First-principles data

| formula | space group | case | theory | result |
|---|---|---|---|---|
| TiSi | Pnma | Si randomly substituted for Ti, c = 3.1/100 per lattice site, or 6% relative to Ti sites only | PBEsol | typical d_NN(Ti–Ti) 3.16 Å; typical interatomic distance from titanium to the closest silicon atom 2.54 Å; typical d_NN(Si–Si) 2.39 Å |
| Al3Ti | I4/mmm | randomly located aluminum vacancy defects (V_Al), tetragonal D022, Al-site defect fraction 4%, equivalent to 3.1 in every 100 lattice sites | PBEsol | typical d_NN(Ti–Ti) 3.79 Å; typical interatomic distance from titanium to the closest aluminum atom 2.69 Å; typical d_NN(Al–Al) 2.69 Å |
| TiSi2 | Cmcm | randomly placed Ti atoms on Si sites, 6.1 per 100 lattice sites, or 9% of the Si sites | PBEsol | typical d_NN(Ti–Ti) 2.72 Å; typical interatomic distance from titanium to the closest silicon atom 2.55 Å; typical d_NN(Si–Si) 2.47 Å |